| Formula | Symmetry | System | Theory | Remark | Result |
|---|---|---|---|---|---|
| 4H-SiC | P6_3mc | substitutional calcium on the carbon site (Ca_{C}), 4H, hexagonal C site, q=+3, 1 unpaired e⁻, Ca displaced from the lattice site, 1·10²⁰ defects per cm³, free-carrier scattering neglected | r²SCAN + T-matrix and Boltzmann transport | this method missed its lab check on dopants that give free carriers; the defect's scattering is probably a little low; leaves out scattering by the defect's spin or reorientation; may not be converged in the phonon mesh; rough, as its electronic state depends on the k-points | lattice thermal conductivity at 300 K (perpendicular to c) 138 W/(m K); lattice thermal conductivity at 300 K (along c) 127 W/(m K) |
| rutile SnO2 | P42/mnm | Be on Sn's site, charge -2, Be relaxed off the site, no free-carrier scattering, 1e20 defects/cm³, averaged over directions | HSE06 (partly with r²SCAN force constants) + T-matrix and Boltzmann transport | the same calculation in r2SCAN missed its lab check on dopants that give free carriers; the defect's scattering is probably a little low | lattice thermal conductivity at 300 K (with only the defect's force-constant change) 26.2 W/(m K) |
| zinc-blende ZnSe | F-43m | substitutional carbon on the zinc site (C_{Zn}), uncharged defects, concentration 1×10^20 cm^-3 | r²SCAN + T-matrix and Boltzmann transport | this method missed its lab check | lattice thermal conductivity at 300 K (with only the defect's mass change) 16.3 W/(m K); lattice thermal conductivity at 300 K (with only the defect's force-constant change) 10.6 W/(m K) |
| bixbyite In2O3 | Ia-3 | nickel interstitial defect (Ni_{i}), +4 charge state, excluding phonon scattering by free carriers | r²SCAN + T-matrix and Boltzmann transport | this method missed its lab check on dopants that give free carriers; the defect's scattering is probably a little low; rough, as it's largely extrapolated to long waves | lattice thermal conductivity at 300 K (1e21 defects/cm³) 3.49 W/(m K) |
| zinc indium gallium oxide ZnInGaO4 | R3m | substitutional cerium on the gallium site (Ce_{Ga}), ordered approximant, net defect charge +1 e, 1×10²⁶ defects/m³, e-ph scattering omitted | PBEsol (partly with r²SCAN force constants) + T-matrix and Boltzmann transport | the same calculation in r2SCAN missed its lab check on dopants that give free carriers; the defect's scattering is probably a little low; the real, disordered material conducts heat much less well | lattice thermal conductivity at 300 K (perpendicular to c) 20.1 W/(m K); lattice thermal conductivity at 300 K (along c) 14.5 W/(m K) |
| w-AlN | - | arsenic interstitial defect (As_{i}), neutral defect, S = 1/2, directionally averaged | r²SCAN + T-matrix and Boltzmann transport | this method missed its lab check; leaves out scattering by the defect's spin or reorientation; rough, as it's largely extrapolated to long waves | lattice thermal conductivity at 300 K (1e21 defects/cm³) 29.9 W/(m K) |
| wurtzite GaN | P6_3mc | substitutional lead on the gallium site (Pb_{Ga}), charge state -1, free-carrier scattering neglected, defect concentration 1 × 10²⁰ cm⁻³ | HSE06 (partly with r²SCAN force constants) + T-matrix and Boltzmann transport | the same calculation in r2SCAN missed its lab check on dopants that give free carriers; the defect's scattering is probably a little low | lattice thermal conductivity at 300 K (perpendicular to c) 77.9 W/(m K); lattice thermal conductivity at 300 K (along c) 73.9 W/(m K) |
| zinc-blende GeSi | - | substitutional cadmium on the silicon site (Cd_{Si}), ordered approximant, net defect charge -2 e, 1×10²⁶ defects/m³, e-ph scattering omitted | PBEsol (partly with r²SCAN force constants) + T-matrix and Boltzmann transport | the same calculation in r2SCAN missed its lab check on dopants that give free carriers; the real, disordered material conducts heat much less well | lattice thermal conductivity at 300 K (free paths limited by boundaries to 20 nm) 6.94 W/(m K); lattice thermal conductivity at 300 K (free paths limited by boundaries to 100 nm) 13.4 W/(m K); lattice thermal conductivity at 300 K (free paths limited by boundaries to 1000 nm) 21.8 W/(m K) |